DFT results

HSE run on Mg6ZnAl (P-6m2), Hg substituting for Al, 1 in 6 finished: density of states within about 0.4 eV of the Fermi level = 0.307 states/eV per atom
r²SCAN run on InAgSeTe (Cc, monoclinic) finished: volume = 31 Å³/atom
r2SCAN+SOC run on CrW₄Ta₃ (P4/mmm, tetragonal), point defect Mo_W (14-fold site), 1 out of 16 finished: density of states within about 0.4 eV of the Fermi level = 0.561 states/eV per atom
HSE12s run on TiZr₂C₂ (C2/m, monoclinic), (010)-oriented surface, 9.3-Å-thick slab (remark: doubtful: it includes the strain energy of another functional's geometry) finished: surface energy = 1.7 J/m2
GGA-PBEsol run on CrP₂ (C2/m, monoclinic), (100)-oriented surface, 7.1-Å-thick slab finished: work function = 4.7 eV
GGA-PBEsol run on SnPb₃O (Pm-3m, cubic) finished: density of states within about 0.4 eV of the Fermi level = 0.283 states/eV per atom, highest zone-centre vibration of the computed cell = 100.6 cm⁻¹
r²SCAN run on Zn₂Pd₃CuCa (Fmm2, orthorhombic) finished: energy of formation = -0.5 eV/atom
r²SCAN run on tetragonal Cu₃AsS₄, point defect Br_S, 1 out of 16 finished: density of states within about 0.4 eV of the Fermi level = 0.338 states/eV per atom
GGA-PBEsol run on MnGaSn (I4/mmm), (001) surface, 12.2 Å film finished: surface energy = 1.0 J/m2
HISS run on LiNbO3-type ZnSnO3 (R3c), Re substituting for Zn, 1 in 8 (remark: doubtful: differences from other cells or methods may come from unequal k-meshes, smearings or other settings) finished: largest spin moment on one atom = 1.820 μB
HSE run on CaScZnGa (F-43m), (110) surface, 12.2 Å film (remark: doubtful: it includes the strain energy of another functional's geometry) finished: surface energy = 0.9 J/m2
HSE12s run on Ir₂Fe (C2/m, monoclinic), (100)-oriented surface, 9.3-Å-thick slab (remark: not the ground state) finished: density of states within about 0.2 eV of the Fermi level = 0.421 states/eV per atom, spin polarisation near the Fermi level = 7.80 %, largest spin moment on one atom = 3.795 μB
r²SCAN run on Co₄Rh (I4/mmm, tetragonal) finished: elastic constant C13 = 175.5 GPa, elastic constant C33 = 251.7 GPa, elastic constant C44 = 155.7 GPa, largest spin moment on one atom = 2.050 μB, Poisson's ratio (Hill average) = 0.292, longitudinal speed of sound in a polycrystal = 5.938 km/s
r²SCAN run on Rh₆Mn₂B (Fm-3m, cubic), neutral point defect Bᵢ, 36-atom simulation cell (remark: doubtful: the result may have an error that comes from the set-up or the analysis) finished: largest spin moment on one atom = 4.133 μB
HISS run on ZrCuGa (P-6m2), (11-20) surface, 6.2 Å film finished: work function = 4.3 eV
r2SCAN+SOC run on AlZnZr₂ (I4/mmm, tetragonal) finished: density of states within about 0.2 eV of the Fermi level = 0.722 states/eV per atom, mean Fermi velocity = 3.931 10⁵ m/s